Calculated properties

DFT-r2SCAN run on PtScMg (Cmcm, No. 63), -4.5% biaxial strain in (001), no Poisson relaxation finished: calculated bandgap energy = 0.0 eV
GW (G0W0@HSE06) run on GeSi3 (Cmcm), -0.75% biaxial strain in the (001) plane finished: calculated bandgap energy = 1.1 eV
DFT-HSE06 run on HgAgCsSe2 (I-4m2, No. 119) finished: calculated bandgap energy = 1.1 eV
DFT-HSE06 run on ZnMnLa6N2 (I4/mmm, No. 139) finished: calculated bandgap energy = 0.0 eV
HISS run on Cu2La2Mg2Si3Ge (C2, No. 5) finished: calculated bandgap energy = 0.0 eV
MN15 run on GaAl3Fe2 (C2, No. 5), +1% biaxial strain in (001), no Poisson relaxation finished: calculated bandgap energy = 2.0 eV
r²SCAN+D3(BJ)-ATM run on Zn2PBr (I-42d, No. 122) finished: calculated bandgap energy = 2.4 eV
DFT-HSE06 run on Pt3Hf2Ca (P4/mmm, No. 123) finished: calculated bandgap energy = 0.0 eV
r²SCAN0 run on Ga2SiSe (I-42d, No. 122), under biaxial strain of +0.5% in the (100) plane finished: calculated bandgap energy = 2.5 eV
DFT-HSE06 run on BiIrTi6 (Pm-3, No. 200), under biaxial strain of +1% in the (001) plane finished: calculated bandgap energy = 0.0 eV
DFT-HSE06 run on Be3CdZn3Se7 (R3m), on the lattice of Be3CdZn3S7 finished: calculated bandgap energy = 2.4 eV
HISS run on rock-salt GaTe (Fm-3m), +4.5% shear strain between [001] and [110] finished: calculated bandgap energy = 0.0 eV [measured: unstrained GaTe (layered, C2/m): band gap = 1.66 eV (300 K)]